DFT results

HSE predicts that orthorhombic InPt$_2$CdBa in No. 22 has a heat of formation of -0.70 eV per atom.
r²SCAN predicts that TiAgB in Cmcm (-2.4% biaxial strain in the (100) plane) has a calculated E$_{gap}$ of 0.00 eV.
GGA-PBEsol gives Al3P2As in P63mc an effective mass of electrons of 0.34 mₑ.
r²SCAN gives MgHg2S3 in Cc a minimum optical phonon frequency ω$_{min}$ at the Γ point (imaginary modes negative) of 22.19 cm-1.
PET-OMat-S (machine-learned potential) predicts that tetragonal FeLaGe in No. 109 (remark: not the ground state; without LO-TO splitting) has a maximum zone-center phonon frequency (no LO-TO splitting) of 235 cm-1.
r²SCAN predicts that cubic BNbO$_4$ in No. 216 (+2% biaxial strain parallel to (001), zero out-of-plane strain) (remark: without LO-TO splitting) has a maximum zone-center phonon frequency (no LO-TO splitting) of 1070 cm-1.
r²SCAN predicts that tetragonal PtV in No. 123 (uniaxial strain ∥ [001]: -2%) has an average DOS within approximately ±0.2 eV of the Fermi level of 0.647 states/eV per atom, an average band velocity magnitude at E$_F$ of 4.681 10⁵ m/s, a strain-induced change in total energy of 7.124 meV atom⁻¹ and a σ (uniaxial, tension positive) of -7.859 GPa.
B3LYP gives tetragonal LiGaS$_2$ (lithium thiogallate) in No. 122 a bulk modulus B$_0$ of 45 GPa.